PET-OMat-S (machine-learned potential) gives Ta7CrAu4 (#107) a K_0 of 190 GPa.
MACE-MPA-0 (machine-learned potential) gives Pt4Co4Ga (I4/mmm) a K_0 of 214 GPa.